First-principles data

crystal, space group, case, theory, remark, result
RuAl, "Pm-3m, #221", vanadium-on-ruthenium substitution, r²SCAN, not checked against measurements, "relative formation energy of V (most stable site = 0) under extreme Ru-rich conditions, at which a native defect forms at no energy cost 2.70 eV; relative formation energy of V (most stable site = 0) under extreme Al-rich conditions, at which a native defect forms at no energy cost 0.80 eV; E_f − E_f,min for V sites at mid-range chemical potentials 1.75 eV"
the aqueous cleavage of the Si-C bond of Si(OH)3-CH2SiH3 (a cluster model of SiC or SiCO) by OH⁻ with N(CH3)4⁺, -, "3 further explicit waters, etchant at 1 mol/L, its parts already together, associative path", ωB97M-V/C-PCM//B3LYP-D4, this method missed its lab check, "complexation free energy at 25 °C (reactant complex minus separated reactants) -21.3 kJ mol⁻¹; free energy of the Si–O bond-forming transition state TS1 relative to the isolated reactants at 25 °C 32.1 kJ mol⁻¹; Gibbs free energy of the intermediate (adduct) relative to the separated reactants at 25 °C 11.0 kJ mol⁻¹; ΔG of TS2 vs. separated reactants (Si–C cleavage + H transfer, 25 °C) 80.6 kJ mol⁻¹; free energy of the product complex with respect to the isolated reactants at 25 °C -97.8 kJ mol⁻¹"
H2 adsorbed on the Ru(0001) surface precovered with 5.9 × 10^14 C2H5/cm², -, A = 1.02 nm², RPBE//rev-vdW-DF2, "a rough estimate, and no saddle", "molecular penetration barrier of the covering layer, gas-phase reference 0.57 eV"
gas-phase reaction Mg(acac)2(NMe3) → Mg(acac)2 + NMe3, -, acac: acetylacetonato, a collision-limit estimate on ωB97M-V//PBE0-D3(BJ), not checked against measurements, log₁₀ of the upper-bound high-pressure-limit rate coefficient in s⁻¹ at 200 °C 10.7; log₁₀ of the upper-bound high-pressure-limit rate coefficient in s⁻¹ at 300 °C 12.0; log₁₀ of the upper-bound high-pressure-limit rate coefficient in s⁻¹ at 400 °C 12.9